Computed values

We ran HSE06 on r²SCAN geometries on a Ga atom (bonded to 4 O; 2.99 Å from the defect) at interstitial H (charge -1; as H on metal; nearest metals Ga at 1.6 Å, Zn at 1.8 Å, Ga at 3.0 Å, Zn at 3.2 Å and Ga at 3.3 Å) in amorphous InGaZnO₄ with a low mass density of 5.24 g cm⁻³ (remark: such values missed their lab check; a learned potential made the glass; usually not the lowest form at this charge) and found that its C_Q (e²qQ/h) of ⁷¹Ga is 19.9 MHz.